First-principles data

clean Cu(111), surface Cu atom (bonded to 9 Cu, and to F of the adsorbate; level with the adsorbate-free surface's top heavy atom; one of 3 alike) beside reacted FNO (split into F (on Cu) and NO (on Cu)), surface coverage 1.14 nm⁻²
functional: PBEsol ΔSCF on r²SCAN+rVV10 geometries
remark: its lab check passed, but had no case like this; other products may be lower
binding energy of the Cu 2p3/2 photoemission line (zero at the Fermi level, calibrated using one measured line): 932.36 eV
binding energy offset of the copper 2p3/2 photoemission peak from the substrate's own peak: -0.45 eV